Calculated properties

Task: estimate the RPBE//r²SCAN+rVV10 result for the removal of one surface atom as CH4(g) on 4H-SiC(112̄0), clean before adsorbing 18.6 H nm⁻² (surface area of 1.07 nm² per cell) (remark: not checked against measurements; a rebuilt layer, which a real surface needn't reach; an upper bound).
Answer: minimum removal energy over the sites sampled, any ligands coming from the surface 2.24 eV